Calculated properties

RbBiOsO6 (P312) by r²SCAN + SOC => band gap Eg including spin-orbit coupling (r2SCAN) 0.63 eV
Br1 Ca2 N1 (R-3m) by r2SCAN => mean Ca Bader volume 13.3 Å^3, mean N Bader volume 21.7 Å^3, mean Br Bader volume 33.0 Å^3
Cr1 Ru3 Ti4 (P4/mmm) by r2SCAN => magnetization M 0.00 μ_B/atom
Cu6 Nb1 Se8 Ti1 (P-42m) by r2SCAN => Js 0.014 T, spin polarization at the Fermi level -27 %
C12H8Br2O2S (C2/c) by r²SCAN+rVV10 => valence-band separation Ev1 − Ev2 0.00 eV
VRhIrGa (I-4m2) by r2SCAN => imaginary dielectric function ε2 (interband only) at 3 eV 27, imaginary dielectric function ε2 (interband only) at 5 eV 9.4
Cm2CBr2 (P-3m1) by r²SCAN+rVV10 => DFT+SOC formation energy -1.314 eV atom⁻¹, electronic density of states N(EF) with SO coupling 0.07 per eV per atom
CaCoAgGe (P4/nmm) by r2SCAN => dNN(Co–Ge) 2.31 Å, nearest-neighbour spacing d(Ag–Ag) 2.76 Å, dNN(Ca–Ge) 3.04 Å